Task: estimate the scalar-relativistic r²SCAN result for the Ni–I pair (neutral atoms, isolated) (lowest electronic state found, unrestricted calculation).
Answer: mean-square total spin ⟨S²⟩ at a distance of 2.2 Å 0.78

Q: What does scalar-relativistic r²SCAN give for the Ge–Sb pair (neutral atoms, isolated) (lowest electronic state found, unrestricted calculation)?
A: The mean-square total spin ⟨S²⟩ at a distance of 0.7 Å is 0.76, the mean-square total spin ⟨S²⟩ at a distance of 0.8 Å is 0.75, the mean-square total spin ⟨S²⟩ at a distance of 0.9 Å is 0.75, the mean-square total spin ⟨S²⟩ at a distance of 1 Å is 0.75, the mean-square total spin ⟨S²⟩ at a distance of 1.1 Å is 0.75 and the mean-square total spin ⟨S²⟩ at a distance of 1.2 Å is 0.75.

Task: estimate the scalar-relativistic r²SCAN result for an isolated pair of neutral Ti and Ni atoms (lowest electronic state found, spin-unrestricted).
Answer: mean-square total spin ⟨S²⟩ at a distance of 1.1 Å 2.03, mean-square total spin ⟨S²⟩ at a distance of 1.2 Å 2.02, mean-square total spin ⟨S²⟩ at a distance of 1.3 Å 2.01, mean-square total spin ⟨S²⟩ at a distance of 1.4 Å 2.01, mean-square total spin ⟨S²⟩ at a distance of 1.5 Å 2.01 and mean-square total spin ⟨S²⟩ at a distance of 1.6 Å 2.02

Q: What does scalar-relativistic r²SCAN give for a pair of neutral Y atoms in vacuum (lowest electronic state found, unrestricted calculation)?
A: The mean-square total spin ⟨S²⟩ at a distance of 1.3 Å is 6.01, the mean-square total spin ⟨S²⟩ at a distance of 1.4 Å is 6.01, the mean-square total spin ⟨S²⟩ at a distance of 1.5 Å is 6.01, the mean-square total spin ⟨S²⟩ at a distance of 1.6 Å is 6.01, the mean-square total spin ⟨S²⟩ at a distance of 1.8 Å is 6.02 and the mean-square total spin ⟨S²⟩ at a distance of 2 Å is 0.00.

Q: What does scalar-relativistic r²SCAN give for the Na–Mg pair (neutral atoms, isolated) (lowest electronic state found, unrestricted calculation)?
A: The mean-square total spin ⟨S²⟩ at a distance of 1.4 Å is 0.78, the mean-square total spin ⟨S²⟩ at a distance of 1.5 Å is 0.78, the mean-square total spin ⟨S²⟩ at a distance of 1.6 Å is 0.78, the mean-square total spin ⟨S²⟩ at a distance of 1.8 Å is 0.77, the mean-square total spin ⟨S²⟩ at a distance of 2 Å is 0.77 and the mean-square total spin ⟨S²⟩ at a distance of 2.2 Å is 0.77.

Task: estimate the scalar-relativistic r²SCAN result for an isolated pair of neutral Sc and Cr atoms (lowest electronic state found, spin-unrestricted).
Answer: mean-square total spin ⟨S²⟩ at a distance of 0.2 Å 0.76, mean-square total spin ⟨S²⟩ at a distance of 0.25 Å 0.76, mean-square total spin ⟨S²⟩ at a distance of 0.3 Å 0.77, mean-square total spin ⟨S²⟩ at a distance of 0.35 Å 0.77, mean-square total spin ⟨S²⟩ at a distance of 0.4 Å 0.77 and mean-square total spin ⟨S²⟩ at a distance of 0.45 Å 0.77

Q: What does scalar-relativistic r²SCAN give for the He–Cl pair (neutral atoms, isolated) (lowest electronic state found, unrestricted calculation)?
A: The mean-square total spin ⟨S²⟩ at a distance of 0.25 Å is 0.75, the mean-square total spin ⟨S²⟩ at a distance of 0.3 Å is 0.75, the mean-square total spin ⟨S²⟩ at a distance of 0.35 Å is 0.75, the mean-square total spin ⟨S²⟩ at a distance of 0.4 Å is 0.75, the mean-square total spin ⟨S²⟩ at a distance of 0.45 Å is 0.75 and the mean-square total spin ⟨S²⟩ at a distance of 0.5 Å is 0.75.

Task: estimate the scalar-relativistic r²SCAN result for the Ar–Re pair (neutral atoms, isolated) (lowest electronic state found, unrestricted calculation).
Answer: mean-square total spin ⟨S²⟩ at a distance of 0.3 Å 0.76, mean-square total spin ⟨S²⟩ at a distance of 0.35 Å 0.77, mean-square total spin ⟨S²⟩ at a distance of 0.4 Å 0.76, mean-square total spin ⟨S²⟩ at a distance of 0.45 Å 0.76, mean-square total spin ⟨S²⟩ at a distance of 0.5 Å 0.76 and mean-square total spin ⟨S²⟩ at a distance of 0.6 Å 0.76

Task: estimate the scalar-relativistic r²SCAN result for the Ge–Sn pair (neutral atoms, isolated) (lowest electronic state found, unrestricted calculation).
Answer: mean-square total spin ⟨S²⟩ at a distance of 0.7 Å 2.00, mean-square total spin ⟨S²⟩ at a distance of 0.8 Å 0.00, mean-square total spin ⟨S²⟩ at a distance of 0.9 Å 0.00, mean-square total spin ⟨S²⟩ at a distance of 1 Å 0.00, mean-square total spin ⟨S²⟩ at a distance of 1.1 Å 0.00 and mean-square total spin ⟨S²⟩ at a distance of 1.2 Å 0.00

Task: estimate the scalar-relativistic r²SCAN result for a pair of neutral Kr atoms in vacuum (lowest electronic state found, unrestricted calculation).
Answer: mean-square total spin ⟨S²⟩ at a distance of 3.5 Å 0.00 and mean-square total spin ⟨S²⟩ at a distance of 3.75 Å 0.00

Q: What does scalar-relativistic r²SCAN give for the Cu–Bi pair (neutral atoms, isolated) (lowest electronic state found, unrestricted calculation)?
A: The mean-square total spin ⟨S²⟩ at a distance of 1.4 Å is 2.01, the mean-square total spin ⟨S²⟩ at a distance of 1.5 Å is 2.01, the mean-square total spin ⟨S²⟩ at a distance of 1.6 Å is 2.01, the mean-square total spin ⟨S²⟩ at a distance of 1.8 Å is 2.01, the mean-square total spin ⟨S²⟩ at a distance of 2 Å is 2.01 and the mean-square total spin ⟨S²⟩ at a distance of 2.2 Å is 2.01.

Q: What does scalar-relativistic r²SCAN give for an isolated pair of neutral Ne and Zn atoms (lowest electronic state found, spin-unrestricted)?
A: The mean-square total spin ⟨S²⟩ at a distance of 1 Å is 0.00, the mean-square total spin ⟨S²⟩ at a distance of 1.1 Å is 0.00, the mean-square total spin ⟨S²⟩ at a distance of 1.2 Å is 0.00, the mean-square total spin ⟨S²⟩ at a distance of 1.3 Å is 0.00, the mean-square total spin ⟨S²⟩ at a distance of 1.4 Å is 0.00 and the mean-square total spin ⟨S²⟩ at a distance of 1.5 Å is 0.00.

Task: estimate the scalar-relativistic r²SCAN result for an isolated pair of neutral Cu and Br atoms (lowest electronic state found, spin-unrestricted).
Answer: mean-square total spin ⟨S²⟩ at a distance of 1.2 Å 0.00, mean-square total spin ⟨S²⟩ at a distance of 1.3 Å 0.00, mean-square total spin ⟨S²⟩ at a distance of 1.4 Å 0.00, mean-square total spin ⟨S²⟩ at a distance of 1.5 Å 0.00, mean-square total spin ⟨S²⟩ at a distance of 1.6 Å 0.00 and mean-square total spin ⟨S²⟩ at a distance of 1.8 Å 0.00

Q: What does scalar-relativistic r²SCAN give for the Ar–Cu pair (neutral atoms, isolated) (lowest electronic state found, unrestricted calculation)?
A: The mean-square total spin ⟨S²⟩ at a distance of 0.5 Å is 0.76, the mean-square total spin ⟨S²⟩ at a distance of 0.6 Å is 0.76, the mean-square total spin ⟨S²⟩ at a distance of 0.7 Å is 0.75, the mean-square total spin ⟨S²⟩ at a distance of 0.8 Å is 0.75, the mean-square total spin ⟨S²⟩ at a distance of 0.9 Å is 0.75 and the mean-square total spin ⟨S²⟩ at a distance of 1 Å is 0.75.

Q: What does scalar-relativistic r²SCAN give for the Ni–Te pair (neutral atoms, isolated) (lowest electronic state found, unrestricted calculation)?
A: The mean-square total spin ⟨S²⟩ at a distance of 1.3 Å is 2.01, the mean-square total spin ⟨S²⟩ at a distance of 1.4 Å is 2.01, the mean-square total spin ⟨S²⟩ at a distance of 1.5 Å is 2.01, the mean-square total spin ⟨S²⟩ at a distance of 1.6 Å is 2.01, the mean-square total spin ⟨S²⟩ at a distance of 1.8 Å is 2.01 and the mean-square total spin ⟨S²⟩ at a distance of 2 Å is 2.02.

Q: What does scalar-relativistic r²SCAN give for an isolated pair of neutral C and Ru atoms (lowest electronic state found, spin-unrestricted)?
A: The mean-square total spin ⟨S²⟩ at a distance of 0.45 Å is 0.00, the mean-square total spin ⟨S²⟩ at a distance of 0.5 Å is 0.00, the mean-square total spin ⟨S²⟩ at a distance of 0.6 Å is 0.00, the mean-square total spin ⟨S²⟩ at a distance of 0.7 Å is 2.00, the mean-square total spin ⟨S²⟩ at a distance of 0.8 Å is 0.00 and the mean-square total spin ⟨S²⟩ at a distance of 0.9 Å is 0.00.

Task: estimate the scalar-relativistic r²SCAN result for the Al–Sb pair (neutral atoms, isolated) (lowest electronic state found, unrestricted calculation) (remark: the basis may hold a barely bound electron too tightly).
Answer: mean-square total spin ⟨S²⟩ at a distance of 0.4 Å 2.01

Task: estimate the scalar-relativistic r²SCAN result for the H–Cr pair (neutral atoms, isolated) (lowest electronic state found, unrestricted calculation).
Answer: mean-square total spin ⟨S²⟩ at a distance of 1.2 Å 8.78 and mean-square total spin ⟨S²⟩ at a distance of 1.3 Å 8.78

Q: What does scalar-relativistic r²SCAN give for the He–Si pair (neutral atoms, isolated) (lowest electronic state found, unrestricted calculation)?
A: The mean-square total spin ⟨S²⟩ at a distance of 1.2 Å is 2.03, the mean-square total spin ⟨S²⟩ at a distance of 1.3 Å is 2.03, the mean-square total spin ⟨S²⟩ at a distance of 1.4 Å is 2.03, the mean-square total spin ⟨S²⟩ at a distance of 1.5 Å is 2.03, the mean-square total spin ⟨S²⟩ at a distance of 1.6 Å is 2.03 and the mean-square total spin ⟨S²⟩ at a distance of 1.8 Å is 2.02.

Q: What does scalar-relativistic r²SCAN give for an isolated pair of neutral O and Si atoms (lowest electronic state found, spin-unrestricted)?
A: The mean-square total spin ⟨S²⟩ at a distance of 0.8 Å is 0.00, the mean-square total spin ⟨S²⟩ at a distance of 0.9 Å is 0.00, the mean-square total spin ⟨S²⟩ at a distance of 1 Å is 0.00, the mean-square total spin ⟨S²⟩ at a distance of 1.1 Å is 0.00, the mean-square total spin ⟨S²⟩ at a distance of 1.2 Å is 0.00 and the mean-square total spin ⟨S²⟩ at a distance of 1.3 Å is 0.00.

Task: estimate the scalar-relativistic r²SCAN result for the As–Lu pair (neutral atoms, isolated) (lowest electronic state found, unrestricted calculation).
Answer: mean-square total spin ⟨S²⟩ at a distance of 0.35 Å 2.01, mean-square total spin ⟨S²⟩ at a distance of 0.4 Å 0.00, mean-square total spin ⟨S²⟩ at a distance of 0.45 Å 0.00, mean-square total spin ⟨S²⟩ at a distance of 0.5 Å 0.00, mean-square total spin ⟨S²⟩ at a distance of 0.6 Å 2.00 and mean-square total spin ⟨S²⟩ at a distance of 0.7 Å 2.01

Task: estimate the scalar-relativistic r²SCAN result for the N–Si pair (neutral atoms, isolated) (lowest electronic state found, unrestricted calculation).
Answer: mean-square total spin ⟨S²⟩ at a distance of 0.9 Å 0.76, mean-square total spin ⟨S²⟩ at a distance of 1 Å 0.76, mean-square total spin ⟨S²⟩ at a distance of 1.1 Å 0.76, mean-square total spin ⟨S²⟩ at a distance of 1.2 Å 0.76, mean-square total spin ⟨S²⟩ at a distance of 1.3 Å 0.76 and mean-square total spin ⟨S²⟩ at a distance of 1.4 Å 0.77

Q: What does scalar-relativistic r²SCAN give for an isolated pair of neutral Br and Au atoms (lowest electronic state found, spin-unrestricted)?
A: The mean-square total spin ⟨S²⟩ at a distance of 0.8 Å is 0.00, the mean-square total spin ⟨S²⟩ at a distance of 0.9 Å is 0.00, the mean-square total spin ⟨S²⟩ at a distance of 1 Å is 0.00, the mean-square total spin ⟨S²⟩ at a distance of 1.1 Å is 0.00, the mean-square total spin ⟨S²⟩ at a distance of 1.2 Å is 0.00 and the mean-square total spin ⟨S²⟩ at a distance of 1.3 Å is 0.00.

Task: estimate the scalar-relativistic r²SCAN result for an isolated pair of neutral Sc and Tc atoms (lowest electronic state found, spin-unrestricted).
Answer: mean-square total spin ⟨S²⟩ at a distance of 0.6 Å 0.00, mean-square total spin ⟨S²⟩ at a distance of 0.7 Å 0.00, mean-square total spin ⟨S²⟩ at a distance of 0.8 Å 0.00, mean-square total spin ⟨S²⟩ at a distance of 0.9 Å 0.00, mean-square total spin ⟨S²⟩ at a distance of 1 Å 0.00 and mean-square total spin ⟨S²⟩ at a distance of 1.1 Å 0.00

Q: What does scalar-relativistic r²SCAN give for an isolated pair of neutral Cr and Sn atoms (lowest electronic state found, spin-unrestricted)?
A: The mean-square total spin ⟨S²⟩ at a distance of 2.2 Å is 7.28 and the mean-square total spin ⟨S²⟩ at a distance of 2.4 Å is 6.92.

Q: What does scalar-relativistic r²SCAN give for the He–Re pair (neutral atoms, isolated) (lowest electronic state found, unrestricted calculation)?
A: The mean-square total spin ⟨S²⟩ at a distance of 1.4 Å is 3.84, the mean-square total spin ⟨S²⟩ at a distance of 1.5 Å is 8.78, the mean-square total spin ⟨S²⟩ at a distance of 1.6 Å is 8.78, the mean-square total spin ⟨S²⟩ at a distance of 1.8 Å is 8.78, the mean-square total spin ⟨S²⟩ at a distance of 2 Å is 8.79 and the mean-square total spin ⟨S²⟩ at a distance of 2.2 Å is 8.79.

Q: What does scalar-relativistic r²SCAN give for an isolated pair of neutral Na and Ba atoms (lowest electronic state found, spin-unrestricted)?
A: The mean-square total spin ⟨S²⟩ at a distance of 0.2 Å is 0.75, the mean-square total spin ⟨S²⟩ at a distance of 0.25 Å is 0.75, the mean-square total spin ⟨S²⟩ at a distance of 0.3 Å is 0.75, the mean-square total spin ⟨S²⟩ at a distance of 0.35 Å is 0.75, the mean-square total spin ⟨S²⟩ at a distance of 0.4 Å is 0.77 and the mean-square total spin ⟨S²⟩ at a distance of 0.45 Å is 3.76.

Task: estimate the scalar-relativistic r²SCAN result for the Sc–Ta pair (neutral atoms, isolated) (lowest electronic state found, unrestricted calculation).
Answer: mean-square total spin ⟨S²⟩ at a distance of 0.7 Å 0.00, mean-square total spin ⟨S²⟩ at a distance of 0.8 Å 0.00, mean-square total spin ⟨S²⟩ at a distance of 0.9 Å 2.01, mean-square total spin ⟨S²⟩ at a distance of 1 Å 2.01, mean-square total spin ⟨S²⟩ at a distance of 1.1 Å 2.01 and mean-square total spin ⟨S²⟩ at a distance of 1.2 Å 2.01

Q: What does scalar-relativistic r²SCAN give for the Ga–Nb pair (neutral atoms, isolated) (lowest electronic state found, unrestricted calculation)?
A: The mean-square total spin ⟨S²⟩ at a distance of 0.7 Å is 2.01, the mean-square total spin ⟨S²⟩ at a distance of 0.8 Å is 2.01, the mean-square total spin ⟨S²⟩ at a distance of 0.9 Å is 2.01, the mean-square total spin ⟨S²⟩ at a distance of 1 Å is 2.02, the mean-square total spin ⟨S²⟩ at a distance of 1.1 Å is 2.02 and the mean-square total spin ⟨S²⟩ at a distance of 1.2 Å is 2.02.

Task: estimate the scalar-relativistic r²SCAN result for the Si–Hf pair (neutral atoms, isolated) (lowest electronic state found, unrestricted calculation).
Answer: mean-square total spin ⟨S²⟩ at a distance of 2 Å 0.40 and mean-square total spin ⟨S²⟩ at a distance of 2.2 Å 0.15

Q: What does scalar-relativistic r²SCAN give for the Rb–I pair (neutral atoms, isolated) (lowest electronic state found, unrestricted calculation)?
A: The mean-square total spin ⟨S²⟩ at a distance of 2.2 Å is 0.00, the mean-square total spin ⟨S²⟩ at a distance of 2.4 Å is 0.00 and the mean-square total spin ⟨S²⟩ at a distance of 2.6 Å is 0.00.

Q: What does scalar-relativistic r²SCAN give for the Be–Pb pair (neutral atoms, isolated) (lowest electronic state found, unrestricted calculation)?
A: The mean-square total spin ⟨S²⟩ at a distance of 1.6 Å is 2.09, the mean-square total spin ⟨S²⟩ at a distance of 1.8 Å is 2.08, the mean-square total spin ⟨S²⟩ at a distance of 2 Å is 2.08 and the mean-square total spin ⟨S²⟩ at a distance of 2.2 Å is 2.10.